With r2SCAN meta-GGA, we obtain for intermetallic Zr₃Re₅Os in R-3 a shear modulus of 73 GPa and a Young's modulus of 201 GPa.
With HSE06 hybrid DFT, we obtain for Sc₄Zr₃O₁₂ (scandium zirconate) in R3 a calculated band gap of 5.77 eV.
Calculations on TaMoN in P4/nmm with revTPSS yield a net magnetic moment of 0.00 μB/atom.
With r2SCAN meta-GGA, we obtain for the (101) facet of BeZnGe₂As₄ in P-42c a surface energy of 0.91 J/m2.